First-principles data

Q: What does DD-PBE0 on HSE06 geometries give for Nb on Ga's site in wurtzite GaN in P63mc (charge +1, spin 1/2, about C1 symmetry, nucleus: Ga with 4 N at 1.92 to 1.97 Å, 3.24 Å from the atom with the most spin) (remark: the isotropic part lacks core polarization)?
A: The Fermi contact term for ⁶⁹Ga is 87.1 MHz and the anisotropic part (A∥ − a$_{iso}$)/2 of the ⁶⁹Ga hyperfine interaction is 3.93 MHz.